Simulation summary

At the r2SCAN+rVV10 with HSE06 band edges level, Cu3Au-type NbIr3(110)/rhombohedral BaTiO3(11-20) (remark: this method failed a lab check: a barrier's change between two metals on one substrate) shows an electron barrier height of 0.21 eV and a hole barrier height of 3.46 eV.
According to r2SCAN with HSE06 band edges, ZrN on an O-terminated diamond(111) substrate (remark: this method failed its lab check) has an electron barrier height of 3.69 eV and a hole barrier height of 1.60 eV.
At the r2SCAN with hybrid band edges level, the a-Zn0.6Sc0.4O1.03N0.11/GaN interface (remark: a learned potential made the glass; this method failed a lab check: barrier for electrons) shows an electron barrier from GaN into Zn0.6Sc0.4O1.03N0.11 of 0.391 eV.
At the r2SCAN+rVV10 with HSE06 band edges level, Be(0001) on TiO2-ended SrTiO3(001) (cubic perovskite structure) shows an electron barrier height of 0.67 eV.
At the r2SCAN+rVV10 with HSE06 band edges level, NaCl-type TbAs(100)/tetragonal SmSF(001) (remark: this method failed a lab check: a barrier's change between two metals on one substrate; 4f levels left out) shows an electron barrier height of -0.16 eV and a hole barrier height of 2.19 eV.
At the r2SCAN+rVV10 with HSE06 band edges level, P63/mmc C(0001) on R-3m NiBr2(0001) (remark: this method failed a lab check: a barrier's change between two metals on one substrate) shows an electron barrier height of 1.06 eV and a hole barrier height of 2.22 eV.
According to r2SCAN+rVV10 with HSE06 band edges, tetragonal TiAl3(001)/tetragonal MnO2(100) (remark: this method failed a lab check: a barrier's change between two metals on one substrate) has an electron barrier height of 0.19 eV and a hole barrier height of 1.59 eV.
At the r2SCAN+rVV10 with HSE06 band edges level, Fm-3m PrH2(111) on P213 RuSi(100) (remark: this method failed a lab check: a barrier's change between two metals on one substrate; 4f levels left out) shows an electron barrier height of 0.44 eV and a hole barrier height of 0.26 eV.
At the r2SCAN with HSE06 band edges level, YZn on a ZnO(000-1) substrate (remark: this method failed its lab check) shows an electron barrier height of -0.70 eV and a hole barrier height of 3.20 eV.
According to r2SCAN+rVV10 with HSE06 band edges, A15 W(110)/tetragonal CdZnTe2(112) [zincblende (110)] (remark: this method failed a lab check: a barrier's change between two metals on one substrate) has an electron barrier height of 0.69 eV and a hole barrier height of 0.84 eV.
According to r2SCAN+rVV10 with HSE06 band edges, orthorhombic CoB(001)/tetragonal LuVO4(110) (remark: this method failed a lab check: a barrier's change between two metals on one substrate) has an electron barrier height of 0.47 eV and a hole barrier height of 3.95 eV.
At the r2SCAN+rVV10 with HSE06 band edges level, face-centered cubic Pt(111)/rhombohedral BaSnF6(11-20) (remark: this method failed a lab check: a barrier's change between two metals on one substrate) shows an electron barrier height of 2.03 eV and a hole barrier height of 5.72 eV.